| compound | space group | theory | result |
|---|---|---|---|
| Ba5Au2N2 | No. 12 | r2SCAN+rVV10 | electric field gradient V_zz at Au -11.7 ×10²¹ V/m²; asymmetry parameter of the electric field gradient at Au 0.20; Au quadrupolar coupling constant C_Q (absolute value) 154 MHz; highest Au NQR frequency 77.7 MHz |
| In5As3Se3 | No. 25 | r2SCAN+rVV10 | rms atomic displacement of indium per Cartesian direction at 298 K 0.125 angstrom; rms atomic displacement of arsenic per Cartesian direction at 298 K 0.115 angstrom; rms atomic displacement of selenium per Cartesian direction at 298 K 0.137 angstrom |